Calculated properties

At the r2SCAN ΔSCF on r2SCAN+rVV10 geometries level, an N atom (in C12H31MoN4, which has no bond to the surface; bonded to C and Mo; one of 2 alike) of reacted Mo(NtBu)2(NMe2)2 (turned into C12H31MoN4 (with H from the slab, with no bond to the surface)) on Ru(0001) with 1 ML of H in fcc sites (coverage 0.63 per nm²) (remark: not checked against measurements; other products may be lower) shows an initial-state part of the N 1s shift (relative to N bonded to C and Mo in gaseous Mo(NtBu)2(NMe2)2, after adding the adsorbate-free surface's work function) of 2.40 eV.